First-principles data

Calculations on Ba2BiTaO6 [R-3] with GGA-PBE yield an E$_f$ of -2.53 eV atom⁻¹.
With r2SCAN meta-GGA, we obtain for In$_2$GaAs$_3$ [Imm2, #44] an E$_f$ of -0.40 eV atom⁻¹.